Computed values

Calculations on a W(Hf) center in polar orthorhombic HfO2 [Pca21] (charge 0, spin 1, about C1 symmetry, nucleus: Hf with 7 O at 2.03 to 2.27 Å, 3.39 Å from the atom with the most spin) with HSE06 (remark: the electron may be partly the host's own) yield a spin-up minus spin-down electron count in the atom's Voronoi cell of 0.005 electrons and a d-projected spin magnetization within the atom's PAW sphere of 0.004 electrons.
Calculations on the Be(Si)–F(i) center in 4H-SiC [P63mc] (4H polytype, charge 0, spin 1/2, on the hexagonal site of Si, about Cs symmetry, nucleus: Si with 4 C at 1.85 to 1.91 Å, 1.85 Å from the atom with the most spin, mean of 2 alike) with r2SCAN on HSE06 geometries yield a spin-up minus spin-down electron count in the atom's Voronoi cell of 0.001 electrons.